At the TM level, Cr6N2AsP [I-42m] (remark: doubtful: it includes the strain energy of another functional's geometry) shows an enthalpy of formation of -0.39 eV per atom. According to HSE06, Ba₃LaRuZnO₈ [Amm2, orthorhombic] has an enthalpy of formation of -2.39 eV per atom. At the HSE06 level, Au2Cu13 [P-1] (remark: doubtful: it includes the strain energy of another functional's geometry) shows an enthalpy of formation of -0.01 eV per atom. According to PBEsol, Mn3CrCo4Ge4 [C2/m] has an enthalpy of formation of -0.19 eV per atom. At the r2SCAN level, Nb₄AlB [P4/mcc, tetragonal] shows an enthalpy of formation of -0.42 eV per atom. According to MACE-MPA-0 (machine-learned potential), Mg₈Zn₂S₈TeSe [Cm, monoclinic] has an enthalpy of formation of -1.24 eV per atom. According to HSE06, Ru₂Co₇Cu₇ [P3m1, trigonal] (remark: doubtful: the cell isn't fully relaxed) has an enthalpy of formation of 0.06 eV per atom. At the PBEsol level, Mn4FePtNi4 [P4mm] shows an enthalpy of formation of 0.04 eV per atom. At the SOGGA level, NbV₃O₁₀ [Pm, monoclinic] (remark: doubtful: it includes the strain energy of another functional's geometry) shows an enthalpy of formation of -2.36 eV per atom. At the r2SCAN level, Mn₆Fe₃Co₂Ni [Cm, monoclinic] shows an enthalpy of formation of 0.47 eV per atom. According to HSE06, Zr4Ta4Rh [I4/mmm] has an enthalpy of formation of 0.05 eV per atom. At the SCAN+rVV10 level, Ni3PdCu2Sn2 [Pn-3m] (remark: doubtful: it includes the strain energy of another functional's geometry) shows an enthalpy of formation of -0.14 eV per atom.